DFT results

Calculations on a Fe-for-Mg substitution (Fe_Mg) in MgO (charge +2, spin 2, about D4h symmetry, nucleus: Mg with 6 O at 2.06 to 2.14 Å, 3.01 Å from the atom with the most spin, mean of 4 alike) with r2SCAN on HSE06 geometries yield a ²⁵Mg quadrupolar coupling constant C_Q of -2.39 MHz and a Voronoi spin population of the atom of 0.003 electrons.
Calculations on the aqueous conversion of [Mg(C2H4NO2)(OH)(H2O)3] (octahedral, singlet, ligand bound by 1 amine N and 1 carboxyl O) to [Mg(C2H4NO2)(OH)(H2O)2] (trigonal bipyramidal, singlet, ligand bound by 1 amine N and 1 carboxyl O) (balanced by liquid water; ligand, in any protonation state: glycinate) with ωB97M-V/SMD//B3LYP-D4 with no outer waters (remark: not checked against measurements) yield a standard Gibbs energy change at 25 °C of -1.9 kJ/mol.
With r²SCAN, we obtain for the 40 In atoms in a-In–Ga–Zn–O with cation ratio In:Ga:Zn = 5:1:3 (pristine, quenched model 6) (remark: not checked against measurements; a learned potential made the glass) an average initial-state In 1s binding energy shift of the 20 atoms coordinated by 5 O, relative to the average over all In atoms of 0.02 eV and an average initial-state In 1s binding energy shift of the 20 atoms coordinated by 6 O, relative to the average over all In atoms of -0.02 eV.
Calculations on an O atom (neighbours Ga at 2.10 Å (which has 5 O), In at 2.13 Å (6 O), In at 2.15 Å (6 O), In at 2.22 Å (6 O)) in amorphous InGaO_x (In/Ga = 2/1) (defect-free quenched configuration #5, spectral broadening 1 eV, measured ZnO peak used as the energy calibration standard) with LAK with a full core hole on r2SCAN geometries (remark: such values missed their lab check; a learned potential made the glass) yield an O K-edge absorption onset at a cross section of 0.25 Mb of 531.94 eV, a spectral centroid E_c of the oxygen K-edge absorption in the range 528 to 548 eV of 538.44 eV, a X-ray absorption peak energy E_p (O K edge, 1st of 3 peaks) of 533.9 eV, an energy position of oxygen K-edge XANES peak 2 of 3 of 536.6 eV and an O K-edge XAS peak energy E_peak (3rd of 3) of 539.3 eV.
Calculations on a perovskite superlattice with BaTiO3 and BaZrO3 layered parallel to the (111) plane (alternating layers 2 and 2 cation planes thick, no external stress, P1 structure, pseudocubic setting with a ≤ b ≤ c) with PBEsol (remark: not checked against measurements; functionals disagree on whether it's polar; the cell is polar, so this may be a frozen ferroelectric's response) yield an ionic polarisation using formal charges of 8.2 μC cm⁻².
Calculations on the complex formed by the Li interstitial and a N-for-O substitution (Li_i–N_O) in α-quartz SiO2 [P3_221, #154] (net magnetization 1 μB (q = -1), 0 μB (q = -2), metastable geometry for q = -2) with r²SCAN (remark: one charge is never the lowest (negative U); the pair isn't bound at some charges; one vibration describes it poorly; from an extrapolated curve; such barriers missed their lab check, and real ones can be far lower) yield a Marcus barrier for electron capture in charge state -1 of 0.42 eV and a hole capture barrier from Marcus theory (initial charge state -2) of 2.01 eV.
Calculations on sliding parallel MoSi2N4 bilayer, from AbBcBbA BcCaCcB to AbBcBbA CaAbAaC stacking (layers pressed together at 2 GPa, registry given from bottom to top, anions as capital letters) with HSE06-D3(BJ) on r2SCAN+rVV10 geometries (remark: not checked against measurements) yield a change in the electrostatic potential discontinuity, top-side minus bottom-side vacuum of -366.4 mV and a reversible 2D polarisation P_⊥ (half the absolute change in perpendicular dipole moment per unit area) of 1.622 pC/m.
With RPBE//rev-vdW-DF2, we obtain for the formation of Mo(NH2)Br3* and HBr* from Mo(NH2)Br4* and H* on the (001) facet of β-Mo2N terminated by both molybdenum and nitrogen (remark: the path's real top is probably higher; only an estimate, as no saddle converged) an activation barrier from reactants adsorbed at infinite separation of 2.57 eV.